{"formula": "HfPtS₄", "sg": "P2/m", "case": "-1% (100) biaxial strain", "xc": "PET-MAD-S 1.6+D3(BJ) (machine-learned potential)", "strain energy per atom [meV atom⁻¹]": 1.694, "mean biaxial stress (tension positive) [GPa]": -1.334}
{"formula": "Cd2ZnSSe2", "sg": "Cm", "case": "-2% biaxial strain in the (100) plane", "xc": "PBEsol", "strain energy per atom [meV atom⁻¹]": 4.892, "mean biaxial stress (tension positive) [GPa]": -1.516}
{"formula": "HfZrTa3NbC6", "sg": "Cm", "case": "+2.25% uniaxial strain along [001]", "xc": "SevenNet-0 (machine-learned potential)", "strain energy per atom [meV atom⁻¹]": 5.585, "uniaxial stress (+ tensile, − compressive) [GPa]": 6.812}
{"formula": "WS₂", "case": "isolated sheet, in-plane uniaxial ε = +0.75%, ⊥ shortest lattice translation", "xc": "GFN1-xTB (tight binding)", "strain energy per atom [meV atom⁻¹]": 0.808, "in-plane uniaxial stress (+ tensile, − compressive) [N/m]": 1.041}
{"formula": "Nb2O5", "sg": "Pbam", "case": "+0.5% uniaxial strain along [010]", "xc": "CHGNet 0.3.0 (machine-learned potential)", "remark": "doubtful: it relaxed to a cell whose proportions differ from the given one's by over 8%", "strain energy per atom [meV atom⁻¹]": 0.019, "uniaxial stress (+ tensile, − compressive) [GPa]": 0.050}
{"formula": "In₄NPAs₂", "sg": "Pm", "case": "[010] axis strained uniaxially by -1.2%", "xc": "GFN1-xTB (tight binding)", "strain energy per atom [meV atom⁻¹]": 0.645, "uniaxial stress (+ tensile, − compressive) [GPa]": -0.760}
{"formula": "Ti₂Ru₄IrAl₃", "sg": "P4mm", "case": "-2.4% (001) biaxial strain", "xc": "PBEsol", "strain energy per atom [meV atom⁻¹]": 22.92, "mean biaxial stress (tension positive) [GPa]": -11.23}
{"formula": "ZrCS", "sg": "C2/m", "case": "+2% (001) biaxial strain", "xc": "PET-OMat-S (machine-learned potential)", "strain energy per atom [meV atom⁻¹]": 8.038, "mean biaxial stress (tension positive) [GPa]": 4.042}
{"formula": "shandite-type Co₃InSnS₂", "case": "+3% (112̄0) biaxial strain", "xc": "rev-vdW-DF2", "strain energy per atom [meV atom⁻¹]": 16.85, "mean biaxial stress (tension positive) [GPa]": 5.378}
{"formula": "anatase-type ZrO2", "sg": "I41/amd", "case": "-3% biaxial strain in the (110) plane, other dimensions held", "xc": "LDA", "strain energy per atom [meV atom⁻¹]": 33.20, "mean biaxial stress (tension positive) [GPa]": -13.52}
{"formula": "rutile MgF2", "sg": "P42/mnm", "case": "-3.6% biaxial strain in the (001) plane", "xc": "PBEsol", "strain energy per atom [meV atom⁻¹]": 19.07, "mean biaxial stress (tension positive) [GPa]": -7.549}
{"formula": "Cs₂PdI₂F₄", "sg": "C2/m", "case": "[010] axis strained uniaxially by +1%", "xc": "PBE", "strain energy per atom [meV atom⁻¹]": 0.148, "uniaxial stress (+ tensile, − compressive) [GPa]": 0.214}
{"formula": "ordered NbTe₀.₇₅S₀.₂₅Se", "case": "isolated sheet, uniaxially strained by +3.2% along a shortest lattice vector", "xc": "MACE-MPA-0 (machine-learned potential)", "strain energy per atom [meV atom⁻¹]": 1.321, "in-plane uniaxial stress (+ tensile, − compressive) [N/m]": 0.866}
{"formula": "HfZrO4", "sg": "Pc", "case": "-1% biaxial strain in the (001) plane", "xc": "PET-OMAD-S+D3(BJ) (machine-learned potential)", "strain energy per atom [meV atom⁻¹]": 3.287, "mean biaxial stress (tension positive) [GPa]": -4.893}
{"formula": "Y2ScGaN4", "sg": "R-3m", "case": "-3% uniaxial strain along [1-100]", "xc": "SevenNet-0+D3(BJ) (machine-learned potential)", "strain energy per atom [meV atom⁻¹]": 6.728, "uniaxial stress (+ tensile, − compressive) [GPa]": -5.806}
{"formula": "GaAlNP", "sg": "P3m1", "case": "[112̄0] axis strained uniaxially by +2.4%", "xc": "PBE", "strain energy per atom [meV atom⁻¹]": 3.423, "uniaxial stress (+ tensile, − compressive) [GPa]": 2.858}
{"formula": "ordered Cd₀.₅Zn₀.₅Se", "sg": "R3m", "case": "+1% (0001) biaxial strain", "xc": "RPBE", "strain energy per atom [meV atom⁻¹]": 1.349, "mean biaxial stress (tension positive) [GPa]": 0.794}
{"formula": "ordered CuIn₀.₅Ga₀.₅Se₂", "sg": "I4̄", "case": "under biaxial strain of +2% in the (001) plane, other dimensions fixed", "xc": "PBE", "strain energy per atom [meV atom⁻¹]": 6.569, "mean biaxial stress (tension positive) [GPa]": 2.232}
{"formula": "SrZrPd4Ga4", "sg": "P4mm", "case": "-4.5% biaxial strain in the (001) plane, other dimensions held", "xc": "PET-OMat-S (machine-learned potential)", "strain energy per atom [meV atom⁻¹]": 49.19, "mean biaxial stress (tension positive) [GPa]": -10.38}
{"formula": "PtIn₂", "sg": "Fm3̄m", "case": "-2% (001) biaxial strain", "xc": "PET-OMat-S (machine-learned potential)", "strain energy per atom [meV atom⁻¹]": 5.599, "mean biaxial stress (tension positive) [GPa]": -2.069}
{"formula": "MgAl₂", "sg": "Fd3̄m", "case": "under biaxial strain of +1.5% in the (001) plane, other dimensions fixed", "xc": "MEAM (force field)", "strain energy per atom [meV atom⁻¹]": 3.524, "mean biaxial stress (tension positive) [GPa]": 1.914}
{"formula": "kyanite (Al₂SiO₅)", "case": "[001] axis strained uniaxially by -3%", "xc": "SevenNet-0+D3(BJ) (machine-learned potential)", "strain energy per atom [meV atom⁻¹]": 7.350, "uniaxial stress (+ tensile, − compressive) [GPa]": -8.366}
{"formula": "In₄AlGaSe₃S₃", "sg": "Cm", "case": "+2% (001) biaxial strain", "xc": "SevenNet-l3i5+D3(BJ) (machine-learned potential)", "strain energy per atom [meV atom⁻¹]": 4.182, "mean biaxial stress (tension positive) [GPa]": 1.439}
{"formula": "Al5GaP6", "sg": "P31m", "case": "-1.6% biaxial strain in the (0001) plane", "xc": "PBEsol", "strain energy per atom [meV atom⁻¹]": 6.381, "mean biaxial stress (tension positive) [GPa]": -3.162}
{"formula": "NaAgClBr", "sg": "R3m", "case": "-1.5% (0001) biaxial strain", "xc": "PBEsol", "strain energy per atom [meV atom⁻¹]": 1.532, "mean biaxial stress (tension positive) [GPa]": -0.656}
{"formula": "ordered Cd₀.₅Hg₀.₅Br₂", "sg": "P4̄m2", "case": "under biaxial strain of +2% in the (001) plane, other dimensions fixed", "xc": "PBE+D3", "strain energy per atom [meV atom⁻¹]": 3.049, "mean biaxial stress (tension positive) [GPa]": 0.684}
{"formula": "ordered Sn₀.₇₅Si₀.₂₅C", "sg": "P4̄3m", "case": "under biaxial strain of +1% in the (001) plane, other dimensions fixed", "xc": "PET-OMat-S (machine-learned potential)", "strain energy per atom [meV atom⁻¹]": 2.966, "mean biaxial stress (tension positive) [GPa]": 3.155}
{"formula": "Ba₂ZrSnO₆", "sg": "P4/mmm", "case": "+1.2% (110) biaxial strain", "xc": "PBEsol", "strain energy per atom [meV atom⁻¹]": 3.850, "mean biaxial stress (tension positive) [GPa]": 3.776}
{"formula": "Eu₂PtAu", "sg": "Fm3̄m", "case": "+1.2% (001) biaxial strain", "xc": "SevenNet-l3i5 (machine-learned potential)", "strain energy per atom [meV atom⁻¹]": 1.718, "mean biaxial stress (tension positive) [GPa]": 0.911}
{"formula": "ZrV₄N₅", "sg": "Immm", "case": "under uniaxial strain of +2.4% in the [100] direction, other dimensions fixed", "xc": "GFN1-xTB (tight binding)", "remark": "doubtful: it relaxed to a cell whose proportions differ from the given one's by over 8%", "strain energy per atom [meV atom⁻¹]": 5.838, "uniaxial stress (+ tensile, − compressive) [GPa]": 8.012}
{"formula": "ordered ZrGe₀.₇₅Sn₀.₂₅", "sg": "P3m1", "case": "+1.2% (0001) biaxial strain", "xc": "PET-OMat-S (machine-learned potential)", "strain energy per atom [meV atom⁻¹]": 2.048, "mean biaxial stress (tension positive) [GPa]": 1.245}
{"formula": "Hf₂ZrNbO₈", "sg": "Pmm2", "case": "+0.75% (001) biaxial strain", "xc": "SevenNet-l3i5 (machine-learned potential)", "strain energy per atom [meV atom⁻¹]": 2.076, "mean biaxial stress (tension positive) [GPa]": 3.877}